Calculated properties

wurtzite AlN co-doped with Ca (8.33% of cation sites) and Ti (8.33% of cation sites), (0001) thin film under +1% biaxial strain, one quasirandom Al40Ca4Ti4N48 supercell / r2SCAN+rVV10 (remark: not checked against measurements) / c-axis longitudinal speed of sound under open-circuit conditions: 9.71 km s⁻¹
wurtzite AlN co-doped with Ca (16.7% of cation sites) and Hf (16.7% of cation sites), fully relaxed, single Al32Ca8Hf8N48 SQS / DFT-PBEsol / c-axis longitudinal speed of sound under open-circuit conditions: 7.07 km s⁻¹
wurtzite GaN with Zn on 33.3% of the cation sites and Nb on 16.7% of the cation sites, stress-free, one quasi-random Ga24Zn16Nb8N48 cell / DFT (r2SCAN) (remark: not checked against measurements) / c-axis longitudinal speed of sound under open-circuit conditions: 6.66 km s⁻¹
wurtzite GaN co-doped with Ca (8.33% of cation sites) and Ta (4.17% of cation sites), fully relaxed, single Ga42Ca4Ta2N48 SQS / r2SCAN+rVV10 (remark: not checked against measurements) / c-axis longitudinal speed of sound under open-circuit conditions: 7.33 km s⁻¹
wurtzite Al0.67Sc0.33N with B on 16.7% of the cation sites, (0001) film at 0% biaxial strain, one quasi-random Al24Sc16B8N48 cell / r2SCAN+rVV10 (remark: not checked against measurements) / c-axis longitudinal speed of sound under open-circuit conditions: 8.56 km s⁻¹
wurtzite-type AlN with yttrium substituted on 8.33% of the cation sites, (0001) thin film under -3% biaxial strain, one quasirandom Al44Y4N48 supercell / DFT-PBEsol (remark: not checked against measurements) / c-axis longitudinal speed of sound under open-circuit conditions: 10.32 km s⁻¹
wurtzite GaN:Zr with 12.5% cation-site substitution and 4.17% of cation sites vacant for charge compensation, fully relaxed, single Ga40Zr6N48 SQS / DFT (r2SCAN) (remark: not checked against measurements) / c-axis longitudinal speed of sound under open-circuit conditions: 7.13 km s⁻¹
wurtzite-type AlN with lanthanum substituted on 8.33% of the cation sites, fully relaxed, single Al44La4N48 SQS / hybrid DFT (HSE06) / c-axis longitudinal speed of sound under open-circuit conditions: 9.76 km s⁻¹
wurtzite-type AlN with gadolinium substituted on 8.33% of the cation sites, (0001) thin film under 0% biaxial strain, one quasirandom Al44Gd4N48 supercell / r2SCAN+rVV10 (remark: not checked against measurements) / c-axis longitudinal speed of sound under open-circuit conditions: 9.61 km s⁻¹